{"formula": "α-cristobalite SiO2(101) with 4.9 single silanols per nm²", "case": "band of the O-H stretch of hydrogen-bonded OH bonded to Hf and Si (one mode per cell) at the reacting site before the step O-HfCl3* + glycol → O-HfCl2(OCH2CH2OH)* + HCl (earlier: HfCl4 binds at O-H and loses Cl as HCl), 1.6 nm² cell", "xc": "r2SCAN+rVV10", "remark": "such values missed their lab check in r2SCAN+rVV10; rough for a hydrogen-bonded group", "ν_anh (Morse estimate) [cm⁻¹]": 3326}